Q: What does ωB97M-V//ωB97X-D3(BJ) give for gaseous Re(O)Me (name: methyloxorhenium) (remark: a ground state's spin is unsure)?
A: The E(cation//cation) − E(cation//neutral) is -0.03 eV and the change in anion energy upon geometry optimization from the neutral structure is -0.13 eV.

Q: What does LAK + defect scattering theory give for substitutional silicon in Ag in Fm3̄m?
A: The dρ_0/dc (c → 0) is 6.75 μΩ cm per at.%.

Task: estimate the ωB97X-D3(BJ) result for gaseous W(NtBu)2(NMe2) (name: bis(tert-butylimido)(dimethylamido)tungsten).
Answer: zero-point energy correction 9.179 eV

Q: What does r2SCAN ΔSCF on r2SCAN+rVV10 geometries give for a C atom (bonded to 2 O and C, and to Si of the surface) of intact adsorbed CF3COOH on p(2×2) asymmetric-dimer reconstruction of clean Si(100) (coverage 0.85 per nm²) (remark: not checked against measurements; at best metastable, as a reacted form is lower)?
A: The ΔBE(C 1s) vs. C bonded to 2 O and C in CF₃COOH(g) is -4.13 eV, the initial-state contribution to the C 1s core-level shift relative to C bonded to 2 O and C in gas-phase CF₃COOH is -0.85 eV and the C 1s BE shift due to final-state effects (ref. C bound to 2 O and C in CF₃COOH vapour) is -3.28 eV.